Computed values

formula & space group & system & method & remark & conduction-band effective mass [m_e] & observed \\
\hline
orthorhombic GeIF$_3$ & Cmc2$_1$, orthorhombic & pressurized to 3 GPa & HSE06+D3 & - & 0.52 & - \\
cubic ScCaRaSbO$_6$ & F-43m, cubic & - & GGA-PBEsol & doubtful & 0.38 & - \\
monoclinic Ga$_2$B$_3$N$_5$ & Cm, monoclinic & (010) plane strained biaxially by +1.5% & GGA-PBEsol & - & 0.44 & - \\
Al2Se3S2 & Cm & -1% uniaxial strain along [010] & MGGAC & - & 0.72 & - \\
hexagonal ScF$_3$ & P6$_3$/mmc, hexagonal & lattice parameters set to YF$_3$ values & BEEF-vdW & doubtful & 4.39 & - \\
HfZrSeO5 & Pm & -0.5% uniaxial strain along [010] & r2SCAN+D3(BJ) & - & 0.55 & - \\
α-B & R-3m & +1.6% uniaxial strain along [11-20], other dimensions held & HSE & doubtful & 0.65 & unstrained B (β-rhombohedral, R-3m): electron mass 4.5 m_e \\
monoclinic Ba$_4$SbBr$_5$ & C2/m, monoclinic & - & r²SCAN & - & 0.77 & - \\
N2S7 & P-1 & - & rev-vdW-DF2 & doubtful & 1.17 & - \\
monoclinic C$_8$H$_8$I$_4$ & P2$_1$/c, monoclinic & lattice parameters set to C$_8$H$_8$Br$_4$ values & HSE06+D3 & - & 1.41 & - \\
LaIrH6 & R-3m & - & r²SCAN & - & 0.70 & - \\
rhombohedral Al$_5$In$_2$P$_7$ & R3m, rhombohedral & lattice parameters set to Ga$_2$Al$_5$P$_7$ values & r²SCAN & - & 0.34 & - \\
rhombohedral SnSc$_2$ZnO$_6$ & R3, rhombohedral & - & HSE & - & 0.44 & - \\
monoclinic PbZrSr$_2$O$_6$ & C2/m, monoclinic & - & GGA-PBEsol & - & 0.38 & - \\
Lu2Si2O7 & C2/m & +1.12% shear strain between [001] and [010] & r²SCAN & - & 0.48 & - \\
trigonal Sn$_2$CaBa$_3$O$_8$ & P-3m1, trigonal & - & GGA-PBEsol & - & 0.40 & - \\
orthorhombic Li$_2$RbCsBr$_4$ & Imm2, orthorhombic & under +2.4% shear between [100] and [010] & GGA-PBEsol & - & 0.37 & - \\
tetragonal SnAg$_2$CaSe$_4$ & I-42m, tetragonal & - & HSE & - & 0.19 & - \\
rhombohedral In$_2$S$_3$ & R-3c, rhombohedral & +0.5% [11-20] uniaxial strain & r²SCAN & - & 0.10 & - \\
tetragonal AgRbC$_2$ & P4$_2$/mmc, tetragonal & lattice parameters set to CsAgC$_2$ values & mBJ & - & 0.57 & - \\
monoclinic C$_6$H$_{14}$O$_5$ & C2, monoclinic & - & HSE06+D3(BJ) & - & 2.73 & - \\
monoclinic C$_{12}$Cl$_8$N$_4$S$_2$ & C2/m, monoclinic & - & HSE06+D3(BJ) & - & 2.97 & - \\
orthorhombic Al$_2$Ga$_5$InP$_2$As$_6$ & Fmm2, orthorhombic & (001) plane strained biaxially by -4.5% & r²SCAN & doubtful & 0.40 & - \\
cubic Ne & Im-3m, cubic & - & r2SCAN+D3(BJ) & - & 0.76 & Ne (solid, Fm-3m): electron mass 0.5 m_e (from Wannier series of methyl iodide impurity, impurity absorption spectra) \\
C51H33Cl3O4S4 & P1 & at 2 GPa & DFT-LDA & - & 4.93 & - \\
monoclinic CdPbF$_4$ & C2/m, monoclinic & lattice parameters set to PbCuF$_4$ values & GGA-PBEsol & - & 0.53 & - \\
rhombohedral Pt$_2$TiS$_3$Se$_3$ & R3, rhombohedral & - & TASK & - & 1.90 & - \\
cubic V$_2$Si$_2$O$_7$ & Fd-3m, cubic & - & GGA-PBEsol & - & 1.28 & - \\
tetragonal TiCa$_4$Ba$_2$O$_8$ & I4/mmm, tetragonal & - & GGA-PBEsol & - & 0.98 & - \\
trigonal InSeCl & P3m1, trigonal & - & rev-vdW-DF2 & - & 0.22 & - \\
monoclinic C$_6$F$_4$I$_2$ & P2$_1$/c, monoclinic & (001) plane strained biaxially by +2% & r2SCAN+D3(BJ) & - & 0.78 & - \\
WSSe & P3m1 & +0.75% biaxial strain in the (0001) plane & HSE06+D3 & - & 0.36 & - \\